Simulation summary

BaSrTiMnSe6 in P3m1 by DFT (PBEsol) → density of states within about 0.4 eV of the Fermi level 0.418 states/eV per atom, spin polarisation near the Fermi level 4.99 %, largest spin moment on one atom 2.675 μB, magnetocrystalline anisotropy (positive for an easy axis) 0.034 meV/atom, magnetocrystalline anisotropy per volume (positive for an easy axis) 0.226 MJ/m³, orbital moment of the most magnetic element 0.041 μB
NbCrNi$_{14}$ in No. 123, neutral Ni monovacancy (site 2 of 5), 32-atom supercell by DFT (PBEsol) → density of states within about 0.4 eV of the Fermi level 1.390 states/eV per atom, spin polarisation near the Fermi level -19.71 %, net spin moment of the cell 6.892 μB, largest spin moment on one atom 0.668 μB
Mg$_{2}$C$_{3}$(100) slab in No. 58, film 13.2 angstroms in thickness by hybrid DFT (HSE06) → mean distance to the nearest neighbour 1.653 Å, distance between the film's outermost nuclei 12.39 Å, shortest distance between two atoms 1.283 Å
Ti$_{2}$Ru(010) slab in No. 63, film 13.2 angstroms in thickness by vdW-DF-cx (remark: doubtful: it includes the strain energy of another functional's geometry) → surface energy 2.75 J/m2
ordered Pt$_{3}$Si$_{0.75}$Ge$_{0.25}$ in No. 111 by MS-B86bl → density of states within about 0.4 eV of the Fermi level 0.400 states/eV per atom
orthorhombic GdAlO$_{3}$ by PBEsol+SOC → largest spin moment on one atom 6.743 μB, largest orbital moment on one atom, in size 0.016 μB [measured: ordered moment = 6.1 μB (for Gd, below 0.83 of the Néel temperature, neutron diffraction)]
AgAl$_{2}$Te$_{4}$ in No. 111, neutral N interstitial, 28-site supercell, all Δμ = 0 relative to the elemental phases by DFT (PBEsol) → formation energy 0.65 eV
MgPb6S7 in P-1, Sb substituting for S (site 4 of 4), 1 in 14 by DFT (r2SCAN) → lattice constant a 5.944 Å, lattice constant b 7.229 Å, lattice constant c 9.358 Å, mean distance from the doped site to its 6 nearest neighbours 3.022 Å, change in volume per atom 1.388 %
CaV$_{2}$O$_{5}$ in No. 11, Br substitutional on O (next to 3 V), 1 out of 20 by hybrid DFT (HSE06) → lattice constant a 3.557 Å, lattice constant b 11.74 Å, lattice constant c 5.196 Å, mean distance from the doped site to its 3 nearest neighbours 2.570 Å, change in volume per atom 7.263 %
In3GaAl2N6 in R3, neutral In vacancy, 24-atom cell, from the pure elements by PET-OMat-S (machine-learned potential) → formation energy 5.75 eV
CrB-type HfAl(110) slab, film 9.3 angstroms in thickness by vdW-DF-cx → computed band gap 0.00 eV
Cu$_{3}$Ga$_{3}$Se$_{2}$Te$_{4}$ in No. 5, Ni substitutional on Cu (site 1 of 3), 1 out of 6 by DFT (r2SCAN) → lattice constant a 35.49 Å, lattice constant b 5.912 Å, lattice constant c 5.880 Å, mean distance from the doped site to its 4 nearest neighbours 2.471 Å, change in volume per atom -0.364 %
Hf$_{2}$SnS$_{4}$Se$_{2}$ in No. 8 by HSE06+D3 → lattice constant a 14.01 Å, lattice constant b 3.663 Å, lattice constant c 8.900 Å, density 5.783 g/cm³, mean distance to the nearest neighbour 2.541 Å, β of the conventional cell 106.7 °
MgSc$_{5}$Se$_{6}$(010) slab in No. 12, film 5.7 angstroms in thickness by GAM (remark: doubtful: it includes the strain energy of another functional's geometry) → surface energy 0.69 J/m2
AuTeSe in No. 13 by r2SCAN+SOC → density of states within about 0.4 eV of the Fermi level 0.305 states/eV per atom
SmTl in No. 221 by PET-OMat-S (machine-learned potential) → formation energy -0.39 eV/atom